Task: estimate the r2SCAN result for Lu/Ta co-doped tetragonal HfO₂ (P42/nmc) with 12.5% Lu and 12.5% Ta on the cation sites (zero external stress, random alloy modelled by one Hf₂₄Lu₄Ta₄O₆₄ SQS) (remark: the same calculation in r2SCAN+rVV10 missed its lab check; the tetragonal cell is distorted, and is tetragonal only on average).
Answer: average clamped static dielectric constant 53.8, ε_min^S (static, smallest principal value) 21.7, middle eigenvalue of the static dielectric tensor at fixed strain 51.5 and largest principal static relative permittivity ε^S 88.1